Task: estimate the PBEsol result for a neutral vacant As site in Mg₂Pd₃As₂ (C2/m) (28 atoms/cell).
Answer: density of states N(E) averaged over approximately E_F ± 0.4 eV 0.383 states/eV per atom

Task: estimate the LDA result for the Zr₄AuGe (101) surface (P4/mcc) (thickness t = 6.3 Å).
Answer: density of states N(E) averaged over approximately E_F ± 0.2 eV 1.279 states/eV per atom

Q: What does r2SCAN give for the Mg₈Ga (001) surface (I4/mmm) (thickness t = 4.4 Å)?
A: The surface energy γ is 0.8 J m⁻².

Task: estimate the r2SCAN result for Cu₂HfSeS₂ (P2₁/m).
Answer: mass per unit volume 6.152 g/cm^3, avg. NN distance r_NN 2.334 Å, length of lattice vector a 6.387 Å, lattice parameter b 3.730 Å, unit-cell parameter c 10.19 Å and interaxial angle β in the conventional cell 94.07 °

Task: estimate the LDA result for the CrAlF₆ (112̄0) surface (R3̄) (thickness t = 9.9 Å).
Answer: net magnetization 0.4 μ_B/atom

Task: estimate the HISS+SOC result for the (010) surface of GaAl4As2Sb3 (Cm) (6.3 Å film).
Answer: calculated bandgap 0.8 eV

Task: estimate the r2SCAN result for the Ca₃Ni₂Ga₃ (010) surface (C2/m) (thickness t = 10.2 Å).
Answer: work function φ 3.6 eV

Q: What does HSE06+BSE give for Cs₂MgZnTl₂F₈ (Amm2)?
A: The E_B of the lowest-lying direct exciton is 1.061 eV, the photon energy of the first optically allowed exciton resonance is 4.595 eV and the refractive index at 589 nm including excitonic effects is 1.802.

Task: estimate the HISS+SOC result for the Co₂ZrGe₂ (100) surface (I4/mmm) (thickness t = 7.5 Å) (remark: doubtful: the cells may be in different spin or electronic states, so their differences needn't come from the stated change).
Answer: work function φ 4.5 eV

Task: estimate the GFN1-xTB (tight binding) result for ordered Sn₀.₃Ge₀.₃Si₀.₄ (Imm2).
Answer: E_mix (ref. Ge₃Si₂ and Sn₃Si₂, both Imm2) -133.3 meV/atom

Task: estimate the PBEsol result for Ag4Pd2InSb (Immm).
Answer: E_f -0.1 eV atom⁻¹

Task: estimate the optB88-vdW result for L12 TiIr₃.
Answer: E_f -0.7 eV atom⁻¹

Task: estimate the HSE06 result for SrPdZnGa2 (I-4m2).
Answer: density of states N(E) averaged over approximately E_F ± 0.4 eV 0.406 states/eV per atom

Task: estimate the MS-B86bl result for Mg9LaRh3 (P-1).
Answer: density of states N(E) averaged over approximately E_F ± 0.4 eV 0.638 states/eV per atom

Task: estimate the PBEsol+DMFT result for In substituting for Fe in Heusler FeCo₂Ga (1 out of 8).
Answer: maximum long-time d-shell magnetic moment in the paramagnetic phase 2.612 μB and maximum short-time (τ = 0) d-shell moment 2.810 μB

Q: What does SOGGA11 give for neutral Mo on the Se site (site 2 of 7) in TiMo₃Se₇Te (P1) (24 atoms per supercell, pure elements as reference) (remark: doubtful: it includes the strain energy of another functional's geometry)?
A: The defect formation energy is 2.7 eV.